Simulation summary

When the (11-20) face of Al2ScYN4 (space group No. 160) (7.8 Å slab) is calculated with rev-vdW-DF2, the VBM depth below vacuum is 3.83 eV. We ran PBEsol on the (100) face of RaPo3 (space group No. 127) (12.3 Å slab) and found that its VBM depth below vacuum is 4.65 eV. We ran r2SCAN on the (100) surface of Sr2HfSnO6 (space group I4/m) (8.5 Å film) and found that its VBM depth below vacuum is 6.24 eV. When the (100) surface of Cd4SnSe5 (space group I4/mmm) (4.0 Å film) is calculated with EV93, the VBM depth below vacuum is 4.87 eV.